Computed values

According to r²SCAN on HSE06 geometries, the Ge_Al–Zn_Al complex in 2H-aluminum nitride (charge +1, spin 1/2, about C1 symmetry, nucleus: Al with 4 N at 1.87 to 1.90 Å, 1.9 Å from the atom with the most spin, the higher in isotropic coupling's size of 2 such) has a ²⁷Al nuclear quadrupole coupling constant (NQCC) of 4.35 MHz and an atomic spin population (Voronoi partitioning) of -0.003 electrons.

At the DD-PBE0 on HSE06 geometries level, the Mg_Al–Si_Al complex in α-aluminium oxide (charge +1, spin 1/2, about C1 symmetry, nucleus: Al with 6 O at 1.83 to 2.05 Å, 2.05 Å from the atom with the most spin) shows a ²⁷Al nuclear quadrupole coupling constant (NQCC) of 3.66 MHz and an atomic spin population (Voronoi partitioning) of -0.005 electrons.